{"formula": "Ti2GaN", "sg": "R3m", "xc": "MACE-MPA-0 (machine-learned potential)", "G_VRH [GPa]": 95.62, "polycrystalline Young's modulus (Hill) [GPa]": 236.0, "C11 [GPa]": 269.7, "C12 [GPa]": 75.15, "C13 [GPa]": 85.54, "C33 [GPa]": 303.4}
{"formula": "rocksalt tin(II) selenide", "xc": "r²SCAN", "G_VRH [GPa]": 32.02, "polycrystalline Young's modulus (Hill) [GPa]": 79.94, "C11 [GPa]": 135.7, "C12 [GPa]": 11.48, "C44 [GPa]": 19.86, "highest phonon frequency at q = 0 for the cell used in the calculation [cm-1]": 80.25, "experiment": "SnSe (Pnma): Young's modulus 26.4 GPa (ultrasonic pulse echo); SnSe (α, Pnma): shear modulus 16 GPa"}
{"formula": "GaSeS", "sg": "Pmna", "xc": "PET-MAD-S 1.6 (machine-learned potential)", "G_VRH [GPa]": 14.85, "polycrystalline Young's modulus (Hill) [GPa]": 38.16, "Poisson's ratio from the Hill-averaged bulk and shear moduli": 0.285, "polycrystalline longitudinal sound velocity [km/s]": 3.453, "transverse acoustic velocity v_T in polycrystalline form [km/s]": 1.893, "Debye temperature (elastic) [K]": 217.4}
{"formula": "ScPtGa", "sg": "P-62m", "xc": "PET-MAD-S 1.6 (machine-learned potential)", "G_VRH [GPa]": 41.93, "polycrystalline Young's modulus (Hill) [GPa]": 112.5, "C11 [GPa]": 204.2, "C12 [GPa]": 97.65, "C13 [GPa]": 108.4, "C33 [GPa]": 109.8}